Computed values

r2SCAN+rVV10 gives amorphous Zr–Ta–Ti–O (17.3 at.% Zr, 7.7 at.% Ta, 7.1 at.% Ti and 67.9 at.% O) (remark: a learned potential made the glass) a minimum thermal conductivity at 300 K (Cahill-Pohl model) of 1.0 W m⁻¹ K⁻¹, a Cahill–Pohl κ_min in the high-temperature limit of 1.1 W m⁻¹ K⁻¹, a longitudinal speed of sound of 5.29 km s⁻¹ and a transverse sound speed cT of 2.83 km s⁻¹.
r2SCAN+rVV10 predicts that amorphous Hf70Al22Zr8 oxide (remark: a learned potential made the glass) has a minimum thermal conductivity at 300 K (Cahill-Pohl model) of 0.98 W m⁻¹ K⁻¹, a Cahill–Pohl κ_min in the high-temperature limit of 1.1 W m⁻¹ K⁻¹, a longitudinal speed of sound of 5.08 km s⁻¹ and a transverse sound speed cT of 2.66 km s⁻¹.
r2SCAN+rVV10 gives amorphous GeAsPSe (atomic ratio Ge:As:P:Se = 16:44:7:33) (remark: a learned potential made the glass; its conductivities tend to be high) a minimum thermal conductivity at 300 K (Cahill-Pohl model) of 0.33 W m⁻¹ K⁻¹, a Cahill–Pohl κ_min in the high-temperature limit of 0.33 W m⁻¹ K⁻¹, a longitudinal speed of sound of 2.61 km s⁻¹ and a transverse sound speed cT of 1.40 km s⁻¹.
r2SCAN+rVV10 gives amorphous Hf51Zr29Lu12Si8 oxynitride with 29% N (remark: a learned potential made the glass) a minimum thermal conductivity at 300 K (Cahill-Pohl model) of 0.92 W m⁻¹ K⁻¹, a Cahill–Pohl κ_min in the high-temperature limit of 1.0 W m⁻¹ K⁻¹, a longitudinal speed of sound of 4.98 km s⁻¹ and a transverse sound speed cT of 2.57 km s⁻¹.
r2SCAN+rVV10 predicts that amorphous In–Sn–W–Si–O (12.7 at.% In, 11.4 at.% Sn, 6 at.% W, 3.3 at.% Si and 66.6 at.% O) (remark: a learned potential made the glass) has a minimum thermal conductivity at 300 K (Cahill-Pohl model) of 0.84 W m⁻¹ K⁻¹, a Cahill–Pohl κ_min in the high-temperature limit of 0.92 W m⁻¹ K⁻¹, a longitudinal speed of sound of 4.55 km s⁻¹ and a transverse sound speed cT of 2.37 km s⁻¹.
r2SCAN+rVV10 gives amorphous Al–Hf–O (20.6 at.% Al, 16.2 at.% Hf and 63.2 at.% O) (remark: a learned potential made the glass) a minimum thermal conductivity at 300 K (Cahill-Pohl model) of 1.1 W m⁻¹ K⁻¹, a Cahill–Pohl κ_min in the high-temperature limit of 1.3 W m⁻¹ K⁻¹, a longitudinal speed of sound of 5.62 km s⁻¹ and a transverse sound speed cT of 3.02 km s⁻¹.
r2SCAN+rVV10 predicts that amorphous Zr–La–Ti–O (25.2 at.% Zr, 7.3 at.% La, 2.1 at.% Ti and 65.5 at.% O) (remark: a learned potential made the glass) has a minimum thermal conductivity at 300 K (Cahill-Pohl model) of 0.99 W m⁻¹ K⁻¹, a Cahill–Pohl κ_min in the high-temperature limit of 1.1 W m⁻¹ K⁻¹, a longitudinal speed of sound of 5.66 km s⁻¹ and a transverse sound speed cT of 2.90 km s⁻¹.
r2SCAN+rVV10 predicts that amorphous Ba–Si–Zr–La–O (11.5 at.% Ba, 11.5 at.% Si, 8.4 at.% Zr, 6.9 at.% La and 61.7 at.% O) (remark: a learned potential made the glass) has a minimum thermal conductivity at 300 K (Cahill-Pohl model) of 0.74 W m⁻¹ K⁻¹, a Cahill–Pohl κ_min in the high-temperature limit of 0.80 W m⁻¹ K⁻¹, a longitudinal speed of sound of 4.51 km s⁻¹ and a transverse sound speed cT of 2.27 km s⁻¹.
r2SCAN+rVV10 predicts that amorphous Al–La–O (21.6 at.% Al, 18.4 at.% La and 60 at.% O) (remark: a learned potential made the glass) has a minimum thermal conductivity at 300 K (Cahill-Pohl model) of 0.93 W m⁻¹ K⁻¹, a Cahill–Pohl κ_min in the high-temperature limit of 1.0 W m⁻¹ K⁻¹, a longitudinal speed of sound of 5.34 km s⁻¹ and a transverse sound speed cT of 2.78 km s⁻¹.
r2SCAN+rVV10 gives amorphous P15Ge5Te45S35 (remark: a learned potential made the glass; the alloy has partly unmixed; its conductivities tend to be high) a minimum thermal conductivity at 300 K (Cahill-Pohl model) of 0.27 W m⁻¹ K⁻¹, a Cahill–Pohl κ_min in the high-temperature limit of 0.28 W m⁻¹ K⁻¹, a longitudinal speed of sound of 2.34 km s⁻¹ and a transverse sound speed cT of 1.26 km s⁻¹.
r2SCAN+rVV10 gives amorphous Si60Mg40 oxynitride with 51% N (remark: a learned potential made the glass) a minimum thermal conductivity at 300 K (Cahill-Pohl model) of 1.4 W m⁻¹ K⁻¹, a Cahill–Pohl κ_min in the high-temperature limit of 1.9 W m⁻¹ K⁻¹, a longitudinal speed of sound of 8.13 km s⁻¹ and a transverse sound speed cT of 4.64 km s⁻¹.
r2SCAN+rVV10 predicts that amorphous SiCN:H (25 at.% Si, 42 at.% C, 28 at.% N and 5 at.% H, mass density 2.903 g cm⁻³) (remark: a learned potential made the glass; the alloy has partly unmixed) has a minimum thermal conductivity at 300 K (Cahill-Pohl model) of 1.7 W m⁻¹ K⁻¹, a Cahill–Pohl κ_min in the high-temperature limit of 3.0 W m⁻¹ K⁻¹, a longitudinal speed of sound of 11.0 km s⁻¹ and a transverse sound speed cT of 6.34 km s⁻¹.
r2SCAN+rVV10 gives amorphous Zr90La10 oxide (remark: a learned potential made the glass) a minimum thermal conductivity at 300 K (Cahill-Pohl model) of 1.0 W m⁻¹ K⁻¹, a Cahill–Pohl κ_min in the high-temperature limit of 1.2 W m⁻¹ K⁻¹, a longitudinal speed of sound of 5.90 km s⁻¹ and a transverse sound speed cT of 2.93 km s⁻¹.
r2SCAN+rVV10 predicts that amorphous Si63P25Y12 oxide (remark: a learned potential made the glass) has a minimum thermal conductivity at 300 K (Cahill-Pohl model) of 0.97 W m⁻¹ K⁻¹, a Cahill–Pohl κ_min in the high-temperature limit of 1.1 W m⁻¹ K⁻¹, a longitudinal speed of sound of 5.26 km s⁻¹ and a transverse sound speed cT of 3.08 km s⁻¹.
r2SCAN+rVV10 predicts that amorphous Al–Hf–O (29.9 at.% Al, 8.4 at.% Hf and 61.7 at.% O) (remark: a learned potential made the glass) has a minimum thermal conductivity at 300 K (Cahill-Pohl model) of 1.2 W m⁻¹ K⁻¹, a Cahill–Pohl κ_min in the high-temperature limit of 1.5 W m⁻¹ K⁻¹, a longitudinal speed of sound of 6.44 km s⁻¹ and a transverse sound speed cT of 3.45 km s⁻¹.
r2SCAN+rVV10 gives amorphous GeSiTeSe (atomic ratio Ge:Si:Te:Se = 46:17:10:27) (remark: a learned potential made the glass; its conductivities tend to be high) a minimum thermal conductivity at 300 K (Cahill-Pohl model) of 0.45 W m⁻¹ K⁻¹, a Cahill–Pohl κ_min in the high-temperature limit of 0.46 W m⁻¹ K⁻¹, a longitudinal speed of sound of 3.43 km s⁻¹ and a transverse sound speed cT of 1.97 km s⁻¹.
r2SCAN+rVV10 predicts that amorphous Si–P–Ca–Y–O (22.2 at.% Si, 5.1 at.% P, 3.4 at.% Ca, 3.4 at.% Y and 65.8 at.% O) (remark: a learned potential made the glass) has a minimum thermal conductivity at 300 K (Cahill-Pohl model) of 0.97 W m⁻¹ K⁻¹, a Cahill–Pohl κ_min in the high-temperature limit of 1.1 W m⁻¹ K⁻¹, a longitudinal speed of sound of 5.23 km s⁻¹ and a transverse sound speed cT of 3.15 km s⁻¹.
r2SCAN+rVV10 predicts that amorphous Pb–O–Bi–Al–Si (6.8 at.% Pb, 63.3 at.% O, 3.5 at.% Bi, 3.3 at.% Al and 23.2 at.% Si) (remark: a learned potential made the glass) has a minimum thermal conductivity at 300 K (Cahill-Pohl model) of 0.72 W m⁻¹ K⁻¹, a Cahill–Pohl κ_min in the high-temperature limit of 0.77 W m⁻¹ K⁻¹, a longitudinal speed of sound of 3.89 km s⁻¹ and a transverse sound speed cT of 2.24 km s⁻¹.
r2SCAN+rVV10 gives amorphous Si29S71 (remark: a learned potential made the glass; its conductivities tend to be high) a minimum thermal conductivity at 300 K (Cahill-Pohl model) of 0.31 W m⁻¹ K⁻¹, a Cahill–Pohl κ_min in the high-temperature limit of 0.32 W m⁻¹ K⁻¹, a longitudinal speed of sound of 2.61 km s⁻¹ and a transverse sound speed cT of 1.39 km s⁻¹.
r2SCAN+rVV10 predicts that amorphous Ti–Sr–O (30.6 at.% Ti, 4.2 at.% Sr and 65.3 at.% O) (remark: a learned potential made the glass) has a minimum thermal conductivity at 300 K (Cahill-Pohl model) of 1.1 W m⁻¹ K⁻¹, a Cahill–Pohl κ_min in the high-temperature limit of 1.3 W m⁻¹ K⁻¹, a longitudinal speed of sound of 6.04 km s⁻¹ and a transverse sound speed cT of 3.17 km s⁻¹.
r2SCAN+rVV10 gives amorphous Si–Al–B–O (24.9 at.% Si, 8.1 at.% Al, 2.1 at.% B and 65 at.% O) (remark: a learned potential made the glass) a minimum thermal conductivity at 300 K (Cahill-Pohl model) of 1.1 W m⁻¹ K⁻¹, a Cahill–Pohl κ_min in the high-temperature limit of 1.2 W m⁻¹ K⁻¹, a longitudinal speed of sound of 5.94 km s⁻¹ and a transverse sound speed cT of 3.59 km s⁻¹.
r2SCAN+rVV10 predicts that amorphous Al73Nb27 oxide (remark: a learned potential made the glass) has a minimum thermal conductivity at 300 K (Cahill-Pohl model) of 1.3 W m⁻¹ K⁻¹, a Cahill–Pohl κ_min in the high-temperature limit of 1.6 W m⁻¹ K⁻¹, a longitudinal speed of sound of 6.79 km s⁻¹ and a transverse sound speed cT of 3.76 km s⁻¹.
r2SCAN+rVV10 predicts that amorphous Ta–Nb–Hf–O (22.6 at.% Ta, 3.5 at.% Nb, 2.9 at.% Hf and 71 at.% O) (remark: a learned potential made the glass) has a minimum thermal conductivity at 300 K (Cahill-Pohl model) of 0.75 W m⁻¹ K⁻¹, a Cahill–Pohl κ_min in the high-temperature limit of 0.80 W m⁻¹ K⁻¹, a longitudinal speed of sound of 4.01 km s⁻¹ and a transverse sound speed cT of 2.20 km s⁻¹.
r2SCAN+rVV10 gives amorphous Ga–La–Te–O (8.3 at.% Ga, 7.9 at.% La, 19.8 at.% Te and 64 at.% O) (remark: a learned potential made the glass) a minimum thermal conductivity at 300 K (Cahill-Pohl model) of 0.62 W m⁻¹ K⁻¹, a Cahill–Pohl κ_min in the high-temperature limit of 0.65 W m⁻¹ K⁻¹, a longitudinal speed of sound of 3.48 km s⁻¹ and a transverse sound speed cT of 1.91 km s⁻¹.
r2SCAN+rVV10 predicts that amorphous In–Sn–Zn–Si–O (25.1 at.% In, 7.1 at.% Sn, 5.1 at.% Zn, 2 at.% Si and 60.8 at.% O) (remark: a learned potential made the glass) has a minimum thermal conductivity at 300 K (Cahill-Pohl model) of 0.94 W m⁻¹ K⁻¹, a Cahill–Pohl κ_min in the high-temperature limit of 1.1 W m⁻¹ K⁻¹, a longitudinal speed of sound of 5.18 km s⁻¹ and a transverse sound speed cT of 2.62 km s⁻¹.
r2SCAN+rVV10 predicts that amorphous In–Hf–Al–O (21.7 at.% In, 9.5 at.% Hf, 6.9 at.% Al and 61.9 at.% O) (remark: a learned potential made the glass) has a minimum thermal conductivity at 300 K (Cahill-Pohl model) of 0.90 W m⁻¹ K⁻¹, a Cahill–Pohl κ_min in the high-temperature limit of 1.0 W m⁻¹ K⁻¹, a longitudinal speed of sound of 4.89 km s⁻¹ and a transverse sound speed cT of 2.51 km s⁻¹.
r2SCAN+rVV10 predicts that amorphous SnGeSiTe (atomic ratio Sn:Ge:Si:Te = 12:29:9:50) (remark: a learned potential made the glass; its conductivities tend to be high) has a minimum thermal conductivity at 300 K (Cahill-Pohl model) of 0.30 W m⁻¹ K⁻¹, a Cahill–Pohl κ_min in the high-temperature limit of 0.30 W m⁻¹ K⁻¹, a longitudinal speed of sound of 2.59 km s⁻¹ and a transverse sound speed cT of 1.40 km s⁻¹.
r2SCAN+rVV10 predicts that amorphous Si–Al–O–N (27.2 at.% Si, 10 at.% Al, 49.6 at.% O and 13.2 at.% N) (remark: a learned potential made the glass) has a minimum thermal conductivity at 300 K (Cahill-Pohl model) of 1.3 W m⁻¹ K⁻¹, a Cahill–Pohl κ_min in the high-temperature limit of 1.6 W m⁻¹ K⁻¹, a longitudinal speed of sound of 7.26 km s⁻¹ and a transverse sound speed cT of 4.15 km s⁻¹.
r2SCAN+rVV10 predicts that amorphous Zr–Si–Y–O (16.3 at.% Zr, 10.1 at.% Si, 8.3 at.% Y and 65.3 at.% O) (remark: a learned potential made the glass) has a minimum thermal conductivity at 300 K (Cahill-Pohl model) of 1.0 W m⁻¹ K⁻¹, a Cahill–Pohl κ_min in the high-temperature limit of 1.2 W m⁻¹ K⁻¹, a longitudinal speed of sound of 5.83 km s⁻¹ and a transverse sound speed cT of 3.03 km s⁻¹.
r2SCAN+rVV10 predicts that amorphous GeAsSbTe (atomic ratio Ge:As:Sb:Te = 30:12:13:45) (remark: a learned potential made the glass; its conductivities tend to be high) has a minimum thermal conductivity at 300 K (Cahill-Pohl model) of 0.29 W m⁻¹ K⁻¹, a Cahill–Pohl κ_min in the high-temperature limit of 0.29 W m⁻¹ K⁻¹, a longitudinal speed of sound of 2.48 km s⁻¹ and a transverse sound speed cT of 1.38 km s⁻¹.
r2SCAN+rVV10 gives amorphous SiSbTeSe (atomic ratio Si:Sb:Te:Se = 20:28:30:22) (remark: a learned potential made the glass; its conductivities tend to be high) a minimum thermal conductivity at 300 K (Cahill-Pohl model) of 0.25 W m⁻¹ K⁻¹, a Cahill–Pohl κ_min in the high-temperature limit of 0.26 W m⁻¹ K⁻¹, a longitudinal speed of sound of 2.30 km s⁻¹ and a transverse sound speed cT of 1.24 km s⁻¹.
r2SCAN+rVV10 gives amorphous InAgAsSe (atomic ratio In:Ag:As:Se = 17:5:21:57) (remark: a learned potential made the glass; its conductivities tend to be high) a minimum thermal conductivity at 300 K (Cahill-Pohl model) of 0.31 W m⁻¹ K⁻¹, a Cahill–Pohl κ_min in the high-temperature limit of 0.32 W m⁻¹ K⁻¹, a longitudinal speed of sound of 2.58 km s⁻¹ and a transverse sound speed cT of 1.33 km s⁻¹.